Relaxed structures from a DFT study of interstitial O at the Sb core of the 90° Shockley partial in GaSb (F-43m)

They can include metastable forms and reference structures, such as a clean host or a free molecule. Learned potentials proposed many of the starting structures, and made any amorphous part.

The defect in the dipole's cell (Ga288OSb288), relaxed in r2SCAN:
577
Lattice="21.2393 -21.3152 0.0118 23.7565 21.3152 -0.032 0 0 17.3492" pbc="T T T"
Sb 22.139 -18.206 0.009
Ga 24.612 -17.31 0.009
Sb 24.499 -14.653 0.007
Sb 17.001 -14.626 0.007
Ga 19.505 -13.739 0.012
Ga 26.964 -13.72 0.001
Sb 11.881 -11.1 0.019
Sb 19.455 -11.08 0.008
Sb 26.926 -11.079 -0.001
Ga 21.963 -10.203 0.005
Sb 29.429 -7.566 -0.005
Sb 21.984 -7.545 0.006
Ga 24.489 -6.659 0.001
Ga 31.922 -6.704 0.016
Ga 9.304 -6.622 0.017
Ga 16.983 -6.648 0
Sb 31.968 -4.054 0.018
Sb 39.206 -4.092 -0.014
Sb 9.213 -3.958 0.018
Sb 24.597 -3.998 0
Ga 4.15 -3.103 0.017
Ga 19.65 -3.109 0
Ga 27.104 -3.106 -0.01
Sb 20.002 -0.461 0.001
Ga 1.237 0.449 0.034
Sb 22.844 3.104 -0.003
Sb 15.518 3.233 -0.001
Ga 25.366 4.012 -0.006
Ga 17.993 4.057 0.001
Sb 33.088 6.625 0.013
Sb 18.066 6.689 0.005
Sb 25.495 6.668 -0.003
Ga 28.016 7.548 -0.002
Ga 35.639 7.519 -0.007
Ga 20.549 7.567 -0.003
Sb 13.127 10.182 -0.016
Sb 20.574 10.214 0.002
Sb 28.061 10.211 -0.002
Ga 15.609 11.05 0.027
Ga 23.06 11.11 -0.008
Ga 30.578 11.098 0.012
Sb 23.023 13.765 -0.01
Sb 30.555 13.767 -0.004
Ga 18.052 14.582 -0.012
Ga 25.515 14.657 -0.012
Sb 25.411 17.313 -0.019
Ga 20.406 18.182 -0.016
Sb 3.778 -0.448 0.098
Ga 8.603 0.427 0.077
Sb 15.582 13.688 0.071
Ga 34.462 -3.223 0.208
Ga 14.947 0.674 0.341
Sb 34.978 -0.638 0.726
Ga 12.659 0.661 1.339
Sb 37.621 -0.622 1.932
Sb 13.227 -3.863 2.002
Sb 11.881 3.152 2.023
Sb 30.631 -11.099 2.144
Ga 13.175 -6.551 2.094
Ga 15.856 -3.047 2.142
Sb 30.97 -0.594 2.118
Ga 26.261 0.455 2.094
Ga 42.522 0.476 2.138
O 35.729 2.764 2.058
Ga 37.179 3.88 2.126
Ga 7.041 4.053 2.12
Ga 14.29 4.147 2.133
Ga 9.423 7.589 2.096
Ga 24.124 18.195 2.147
Sb 18.418 -18.186 2.175
Ga 20.903 -17.294 2.181
Sb 20.765 -14.642 2.176
Sb 28.197 -14.624 2.152
Ga 15.672 -13.791 2.177
Ga 23.256 -13.76 2.173
Sb 15.663 -11.106 2.169
Sb 23.203 -11.106 2.17
Ga 33.13 -10.286 2.16
Ga 10.624 -10.165 2.192
Ga 18.184 -10.204 2.18
Ga 25.689 -10.216 2.171
Sb 33.116 -7.66 2.168
Sb 25.701 -7.568 2.17
Sb 10.635 -7.467 2.18
Sb 18.213 -7.533 2.186
Ga 20.74 -6.658 2.178
Ga 28.191 -6.704 2.161
Sb 28.256 -4.056 2.162
Sb 5.457 -3.968 2.195
Sb 20.859 -3.995 2.184
Ga 30.743 -3.234 2.185
Ga 38.003 -3.239 2.169
Ga 23.384 -3.096 2.169
Ga 7.965 -3.022 2.231
Sb 16.41 -0.433 2.243
Sb 23.713 -0.446 2.151
Ga 18.899 0.446 2.202
Ga 5.09 0.456 2.25
Sb 4.607 3.099 2.168
Sb 19.144 3.102 2.172
Sb 26.617 3.102 2.153
Ga 21.638 4.002 2.169
Ga 29.181 3.969 2.16
Sb 29.288 6.642 2.162
Sb 36.904 6.568 2.151
Sb 21.76 6.658 2.167
Sb 14.354 6.756 2.168
Ga 31.832 7.504 2.206
Ga 16.847 7.563 2.175
Ga 24.257 7.563 2.166
Sb 16.855 10.195 2.19
Sb 24.302 10.222 2.165
Sb 31.867 10.2 2.179
Ga 19.33 11.091 2.171
Ga 26.807 11.116 2.164
Sb 19.29 13.737 2.17
Sb 26.787 13.779 2.16
Ga 21.764 14.638 2.161
Ga 29.295 14.683 2.167
Sb 21.655 17.29 2.151
Sb 23.781 20.854 2.158
Ga 35.588 -6.803 2.279
Sb 33.799 2.894 2.273
Sb 35.562 -4.17 2.383
Sb 7.68 -0.36 2.415
Ga 33.368 0.311 2.603
Sb 12.669 -0.382 3.869
Ga 12.08 -2.977 4.226
Sb 41.237 -0.46 4.246
Ga 38.672 0.475 4.206
Ga 10.678 4.106 4.221
Sb 10.661 6.734 4.249
Sb 24.491 -14.658 4.343
Sb 16.993 -14.645 4.341
Ga 19.5 -13.754 4.342
Ga 26.967 -13.771 4.337
Sb 19.456 -11.096 4.341
Sb 26.91 -11.126 4.336
Ga 29.391 -10.259 4.321
Ga 14.399 -10.162 4.327
Ga 21.963 -10.215 4.34
Sb 21.988 -7.557 4.34
Sb 29.378 -7.628 4.331
Sb 14.412 -7.468 4.302
Ga 31.879 -6.859 4.338
Ga 24.488 -6.661 4.337
Sb 31.872 -4.245 4.336
Sb 24.596 -4.005 4.334
Ga 19.616 -3.086 4.35
Ga 27.098 -3.116 4.332
Sb 27.351 -0.46 4.312
Ga 29.837 0.429 4.26
Ga 1.256 0.458 4.328
Sb 15.437 3.098 4.276
Sb 22.859 3.105 4.334
Sb 38.419 3.119 4.346
Sb 8.213 3.226 4.323
Ga 17.921 3.985 4.334
Ga 25.382 4.008 4.327
Ga 40.916 4.014 4.331
Sb 18.035 6.639 4.341
Sb 25.511 6.671 4.328
Ga 20.522 7.534 4.334
Ga 35.646 7.505 4.331
Ga 13.131 7.6 4.335
Ga 28.034 7.563 4.328
Sb 13.121 10.222 4.341
Sb 20.559 10.186 4.334
Sb 28.086 10.236 4.327
Ga 23.044 11.094 4.334
Ga 30.609 11.146 4.337
Sb 23.011 13.75 4.33
Sb 30.62 13.834 4.328
Ga 18.053 14.604 4.346
Ga 25.501 14.642 4.326
Sb 25.388 17.297 4.318
Ga 20.413 18.204 4.315
Sb 22.147 -18.203 4.351
Ga 24.62 -17.306 4.351
Sb 11.885 -11.11 4.352
Ga 16.958 -6.609 4.353
Ga 9.389 -6.5 4.357
Sb 39.217 -4.063 4.357
Sb 17.043 -3.937 4.363
Sb 9.414 -3.791 4.359
Ga 4.117 -3.117 4.351
Sb 3.763 -0.458 4.351
Sb 19.982 -0.439 4.424
Ga 15.152 0.427 4.391
Ga 22.53 0.454 4.361
Sb 30.395 3.053 4.365
Sb 33.094 6.61 4.412
Ga 15.62 11.037 4.366
Sb 15.603 13.664 4.408
Ga 34.282 -3.294 4.55
Ga 33.005 3.926 4.57
Ga 8.793 0.659 4.69
Sb 33.767 -0.709 5.074
Ga 11.075 0.648 5.693
Sb 31.126 -0.688 6.273
Sb 37.665 -0.501 6.424
Ga 42.504 0.455 6.42
Sb 11.824 3.137 6.368
Ga 9.434 7.571 6.44
Sb 18.41 -18.203 6.529
Ga 20.896 -17.305 6.527
Sb 20.753 -14.65 6.517
Sb 28.196 -14.616 6.521
Ga 23.248 -13.768 6.515
Ga 15.721 -13.741 6.507
Sb 15.68 -11.071 6.493
Sb 23.195 -11.112 6.512
Sb 30.635 -11.108 6.487
Ga 33.12 -10.256 6.523
Ga 10.626 -10.169 6.521
Ga 18.202 -10.196 6.507
Ga 25.684 -10.224 6.502
Sb 25.694 -7.575 6.507
Sb 33.11 -7.631 6.533
Sb 10.635 -7.474 6.522
Sb 18.23 -7.535 6.503
Ga 20.753 -6.659 6.507
Ga 28.187 -6.719 6.502
Ga 13.171 -6.555 6.492
Sb 28.241 -4.077 6.506
Sb 5.43 -4.004 6.509
Sb 20.872 -4.001 6.503
Sb 13.216 -3.864 6.481
Ga 30.729 -3.289 6.485
Ga 37.959 -3.167 6.506
Ga 7.925 -3.051 6.507
Ga 23.396 -3.103 6.506
Sb 23.736 -0.455 6.521
Ga 26.239 0.475 6.504
Sb 4.607 3.112 6.511
Sb 19.12 3.092 6.508
Sb 26.596 3.119 6.509
Ga 14.306 4.003 6.46
Ga 21.629 3.989 6.5
Ga 29.141 4.005 6.507
Ga 37.079 3.999 6.516
Ga 7.052 4.065 6.52
Sb 14.332 6.653 6.482
Sb 21.754 6.65 6.502
Sb 29.279 6.668 6.505
Sb 36.964 6.663 6.503
Ga 16.816 7.528 6.51
Ga 24.256 7.548 6.498
Ga 31.816 7.555 6.547
Sb 16.842 10.17 6.533
Sb 24.299 10.208 6.499
Sb 31.858 10.232 6.517
Ga 19.324 11.063 6.502
Ga 26.804 11.097 6.497
Sb 19.297 13.709 6.499
Sb 26.775 13.759 6.493
Ga 21.762 14.645 6.496
Ga 29.28 14.653 6.491
Sb 21.658 17.303 6.489
Ga 24.13 18.206 6.488
Sb 23.81 20.867 6.465
Ga 35.596 -6.805 6.584
Ga 15.809 -3.006 6.555
Sb 7.339 -0.436 6.613
Ga 4.86 0.45 6.558
Ga 18.669 0.451 6.583
Sb 34.551 3.068 6.65
Sb 35.565 -4.175 6.653
Sb 16.068 -0.347 6.739
Ga 35.234 0.486 6.93
Sb 11.074 -0.414 8.201
Ga 30.126 0.448 8.55
Ga 38.9 0.433 8.549
Sb 14.445 -7.517 8.639
Ga 11.712 -3.006 8.551
Sb 27.541 -0.459 8.599
Sb 41.386 -0.465 8.623
Sb 30.473 3.09 8.632
Ga 10.695 4.085 8.556
Sb 10.653 6.711 8.607
Ga 13.136 7.554 8.648
Sb 22.145 -18.207 8.694
Ga 24.617 -17.309 8.69
Sb 24.499 -14.653 8.683
Sb 16.984 -14.638 8.684
Ga 19.495 -13.75 8.687
Ga 26.964 -13.72 8.677
Sb 11.884 -11.095 8.694
Sb 19.449 -11.088 8.684
Sb 26.925 -11.079 8.674
Ga 14.41 -10.194 8.667
Ga 21.959 -10.207 8.681
Ga 29.417 -10.212 8.655
Sb 29.428 -7.567 8.671
Sb 21.984 -7.547 8.682
Ga 24.491 -6.658 8.678
Ga 31.919 -6.706 8.694
Ga 9.304 -6.622 8.691
Ga 16.983 -6.647 8.675
Sb 31.964 -4.056 8.694
Sb 39.204 -4.097 8.653
Sb 9.214 -3.958 8.692
Sb 17.101 -3.986 8.67
Sb 24.605 -3.997 8.679
Ga 4.149 -3.103 8.692
Ga 19.65 -3.108 8.677
Ga 27.114 -3.101 8.671
Sb 20.001 -0.461 8.678
Ga 1.236 0.448 8.711
Ga 22.511 0.458 8.663
Sb 8.28 3.105 8.656
Sb 22.843 3.105 8.675
Sb 38.362 3.063 8.678
Sb 15.515 3.233 8.672
Ga 33.079 3.915 8.748
Ga 25.365 4.013 8.677
Ga 40.862 4.018 8.662
Ga 17.99 4.058 8.674
Sb 33.101 6.608 8.698
Sb 18.064 6.691 8.68
Sb 25.496 6.669 8.673
Ga 28.02 7.548 8.676
Ga 35.635 7.525 8.668
Ga 20.547 7.569 8.671
Sb 13.128 10.18 8.659
Sb 20.572 10.215 8.676
Sb 28.062 10.212 8.673
Ga 15.61 11.047 8.702
Ga 23.058 11.112 8.667
Ga 30.578 11.101 8.689
Sb 15.583 13.683 8.746
Sb 23.022 13.767 8.665
Sb 30.555 13.769 8.671
Ga 18.053 14.578 8.66
Ga 25.514 14.658 8.663
Sb 25.41 17.314 8.657
Ga 20.401 18.184 8.658
Sb 3.777 -0.448 8.775
Ga 8.604 0.427 8.752
Ga 34.464 -3.261 8.866
Ga 14.946 0.674 9.015
Sb 34.981 -0.679 9.365
Ga 12.659 0.661 10.013
Sb 37.62 -0.652 10.593
Sb 13.226 -3.862 10.677
Sb 11.882 3.152 10.697
Sb 28.199 -14.623 10.827
Ga 23.256 -13.757 10.847
Sb 15.655 -11.108 10.845
Sb 23.207 -11.101 10.845
Sb 30.632 -11.1 10.819
Ga 33.13 -10.288 10.835
Ga 25.696 -10.205 10.846
Sb 33.116 -7.663 10.842
Sb 25.716 -7.553 10.845
Ga 28.21 -6.676 10.837
Ga 13.174 -6.55 10.768
Sb 28.3 -4.019 10.839
Ga 38.001 -3.267 10.843
Ga 23.387 -3.095 10.844
Ga 15.854 -3.047 10.816
Sb 31.1 -0.499 10.8
Sb 23.72 -0.445 10.826
Ga 26.269 0.46 10.769
Ga 42.511 0.471 10.814
Sb 4.619 3.099 10.841
Sb 19.138 3.104 10.845
Sb 26.632 3.106 10.825
Ga 36.944 3.861 10.839
Ga 21.629 4.005 10.841
Ga 29.207 3.967 10.831
Ga 7.049 4.054 10.794
Ga 14.29 4.146 10.807
Sb 29.295 6.642 10.835
Sb 36.891 6.57 10.829
Sb 21.758 6.66 10.84
Sb 14.354 6.755 10.843
Ga 9.425 7.588 10.771
Ga 24.256 7.567 10.839
Sb 24.301 10.225 10.839
Ga 19.329 11.092 10.846
Ga 26.806 11.118 10.838
Sb 19.289 13.738 10.845
Sb 26.787 13.78 10.834
Ga 21.762 14.639 10.836
Ga 29.294 14.685 10.841
Sb 21.65 17.291 10.826
Ga 24.12 18.195 10.822
Sb 23.774 20.853 10.833
Sb 18.4 -18.192 10.851
Ga 20.891 -17.293 10.856
Sb 20.763 -14.642 10.851
Ga 15.666 -13.796 10.853
Ga 10.625 -10.162 10.867
Ga 18.18 -10.209 10.855
Sb 10.635 -7.465 10.854
Sb 18.212 -7.536 10.861
Ga 20.74 -6.659 10.853
Sb 5.458 -3.967 10.869
Sb 20.861 -3.996 10.859
Ga 30.795 -3.158 10.865
Ga 7.966 -3.023 10.905
Sb 16.407 -0.432 10.917
Ga 18.895 0.448 10.876
Ga 5.092 0.454 10.925
Ga 31.84 7.506 10.879
Ga 16.847 7.564 10.851
Sb 16.854 10.196 10.867
Sb 31.869 10.202 10.853
Ga 35.588 -6.812 10.954
Sb 34.291 3.011 10.972
Sb 35.557 -4.18 11.057
Sb 7.682 -0.36 11.09
Ga 33.547 0.445 11.288
Sb 12.668 -0.382 12.544
Ga 12.079 -2.976 12.9
Sb 41.226 -0.462 12.923
Ga 29.865 0.448 12.917
Ga 38.649 0.452 12.883
Ga 10.681 4.105 12.897
Sb 10.662 6.733 12.924
Sb 22.16 -18.203 13.011
Ga 24.63 -17.303 13.018
Sb 16.981 -14.652 13.016
Sb 24.493 -14.656 13.016
Ga 19.493 -13.762 13.017
Ga 26.97 -13.767 13.01
Sb 11.885 -11.106 13.028
Sb 19.452 -11.101 13.016
Sb 26.913 -11.122 13.009
Ga 29.394 -10.253 12.994
Ga 14.398 -10.159 13.003
Ga 21.961 -10.217 13.014
Sb 21.99 -7.558 13.013
Sb 29.383 -7.621 13.005
Sb 14.411 -7.466 12.976
Ga 31.883 -6.849 13.01
Ga 24.491 -6.659 13.01
Ga 16.957 -6.608 13.027
Ga 9.389 -6.499 13.032
Sb 31.881 -4.232 13.009
Sb 39.213 -4.066 13.04
Sb 24.605 -4.003 13.006
Sb 17.042 -3.936 13.037
Sb 9.414 -3.79 13.034
Ga 4.117 -3.118 13.025
Ga 19.614 -3.086 13.022
Ga 27.109 -3.109 13.003
Sb 3.762 -0.459 13.025
Sb 27.377 -0.455 12.976
Ga 1.255 0.457 13.001
Ga 22.525 0.455 13.03
Sb 15.435 3.099 12.952
Sb 22.852 3.106 13.001
Sb 30.434 3.063 13.03
Sb 38.326 3.097 12.992
Sb 8.216 3.226 12.998
Ga 17.919 3.986 13.01
Ga 25.372 4.01 12.984
Ga 40.856 4.004 12.98
Sb 18.034 6.639 13.017
Sb 25.51 6.673 12.999
Ga 20.521 7.536 13.008
Ga 35.635 7.509 13.009
Ga 13.132 7.599 13.01
Ga 28.033 7.565 12.997
Sb 13.122 10.221 13.016
Sb 20.558 10.188 13.009
Sb 28.086 10.237 12.999
Ga 15.62 11.038 13.044
Ga 23.044 11.095 13.009
Ga 30.608 11.15 13.007
Sb 23.01 13.75 13.004
Sb 30.62 13.836 13.001
Ga 18.052 14.601 13.024
Ga 25.501 14.642 13
Sb 25.387 17.297 12.992
Ga 20.407 18.202 12.991
Sb 19.979 -0.439 13.096
Ga 15.151 0.427 13.066
Sb 33.095 6.597 13.08
Sb 15.601 13.666 13.088
Ga 34.289 -3.283 13.226
Ga 33.066 3.901 13.152
Ga 8.794 0.658 13.365
Sb 33.798 -0.688 13.75
Ga 11.075 0.648 14.369
Sb 31.141 -0.675 14.936
Sb 11.824 3.137 15.046
Sb 37.661 -0.499 15.12
Ga 42.501 0.453 15.096
Ga 14.307 4.003 15.137
Ga 29.117 4.007 15.138
Ga 9.435 7.572 15.113
Sb 23.808 20.866 15.137
Sb 18.423 -18.203 15.158
Ga 20.906 -17.303 15.174
Sb 20.756 -14.648 15.189
Sb 28.196 -14.615 15.194
Ga 23.25 -13.766 15.187
Ga 15.721 -13.74 15.185
Sb 15.68 -11.071 15.168
Sb 23.198 -11.11 15.186
Sb 30.635 -11.106 15.16
Ga 33.121 -10.254 15.196
Ga 10.625 -10.169 15.196
Ga 18.202 -10.196 15.182
Ga 25.686 -10.221 15.176
Sb 25.698 -7.572 15.181
Sb 33.111 -7.628 15.205
Sb 10.634 -7.473 15.197
Sb 18.23 -7.535 15.176
Ga 20.753 -6.659 15.179
Ga 28.191 -6.714 15.176
Ga 13.17 -6.555 15.167
Sb 28.248 -4.071 15.178
Sb 5.43 -4.004 15.184
Sb 20.871 -4.001 15.174
Sb 13.216 -3.864 15.156
Ga 30.738 -3.277 15.159
Ga 37.958 -3.165 15.19
Ga 7.925 -3.051 15.181
Ga 23.395 -3.103 15.174
Ga 15.808 -3.007 15.23
Sb 23.734 -0.455 15.186
Ga 4.861 0.451 15.231
Ga 26.236 0.474 15.158
Sb 4.608 3.112 15.182
Sb 19.12 3.091 15.182
Sb 26.58 3.119 15.163
Ga 21.629 3.989 15.171
Ga 37.076 3.998 15.21
Ga 7.053 4.065 15.194
Sb 21.754 6.65 15.176
Sb 14.332 6.653 15.158
Sb 29.273 6.67 15.174
Sb 36.964 6.662 15.174
Ga 16.816 7.527 15.186
Ga 24.256 7.548 15.17
Ga 31.81 7.558 15.205
Sb 16.843 10.169 15.209
Sb 24.299 10.208 15.173
Sb 31.856 10.235 15.185
Ga 19.324 11.063 15.179
Ga 26.804 11.097 15.17
Sb 19.297 13.709 15.178
Sb 26.775 13.758 15.166
Ga 21.762 14.644 15.171
Ga 29.28 14.653 15.165
Sb 21.658 17.302 15.162
Ga 24.131 18.205 15.161
Ga 35.593 -6.791 15.263
Sb 35.558 -4.158 15.341
Sb 7.339 -0.436 15.287
Ga 18.669 0.451 15.256
Sb 34.542 3.071 15.322
Sb 16.067 -0.347 15.413
Ga 35.233 0.496 15.637
Sb 11.074 -0.414 16.877
Ga 11.712 -3.007 17.227
Ga 30.099 0.434 17.208
Ga 38.914 0.446 17.23
Ga 10.692 4.086 17.232
Ga 14.408 -10.197 17.342
Ga 29.417 -10.211 17.328
Sb 14.445 -7.519 17.313
Sb 17.101 -3.987 17.343
Sb 27.517 -0.462 17.263
Sb 41.391 -0.47 17.303
Ga 22.513 0.457 17.332
Sb 8.276 3.106 17.332
Sb 30.391 3.086 17.28
Sb 38.488 3.085 17.297
Ga 32.958 3.945 17.312
Ga 40.946 4.036 17.298
Sb 10.653 6.712 17.281
Ga 13.136 7.555 17.323
